Calculated properties

We ran DFT (r2SCAN) on the (1 1 0) face of LaCa₃Ge₂ in Pmc2₁, No. 26 (film 8.5 angstroms in thickness) and found that its mean nearest-neighbour (NN) spacing is 2.951 Å, its extent of the slab's atomic coordinates along the surface normal is 7.754 Å and its shortest interatomic distance d_min is 2.887 Å.
We ran DFT (r2SCAN) on the (0001) face of Rh₄FeSi₂ in R3̄m, No. 166 (film 6.6 angstroms in thickness) and found that its net magnetic moment μ is 0.70 μB/atom.